Computed values

According to r2SCAN meta-GGA, tetragonal La3PTe2 in I4/mmm, No. 139 (remark: doubtful: it includes the strain energy of another functional's geometry) has a formation energy from the elements of -1.84 eV per atom.